First-principles data

Formula; Case; Method; Remark; Result
an isolated pair of neutral Se and Pt atoms; lowest electronic state found, relative to the separate atoms; scalar-relativistic r2SCAN; "not checked against measurements; lacks spin-orbit coupling, which matters here"; "E_int at R = 1.1 Å 129.8 eV; E_int at R = 1.2 Å 79.15 eV; E_int at R = 1.3 Å 47.60 eV; E_int at R = 1.4 Å 27.71 eV; E_int at R = 1.5 Å 15.05 eV; E_int at R = 1.6 Å 7.009 eV"
Mn–Pt pair (neutral atoms, isolated); lowest electronic state found, relative to the separate atoms; scalar-relativistic PBE0; "not checked against measurements; lacks spin-orbit coupling, which matters here"; "E_int at R = 1 Å 145.6 eV; E_int at R = 1.1 Å 88.82 eV; E_int at R = 1.2 Å 54.27 eV; E_int at R = 1.3 Å 33.29 eV; E_int at R = 1.4 Å 20.66 eV; E_int at R = 1.5 Å 11.89 eV"
Ca–As pair (neutral atoms, isolated); lowest electronic state found, relative to the separate atoms; scalar-relativistic MP2; "not checked against measurements; less sure, as one determinant describes the pair poorly"; E_int at R = 2.4 Å -0.116 eV
F–Nb pair (neutral atoms, isolated); lowest electronic state found, relative to the separate atoms; scalar-relativistic CCSD(T); "not checked against measurements; less sure, as one determinant describes the pair poorly"; E_int at R = 1.6 Å -4.591 eV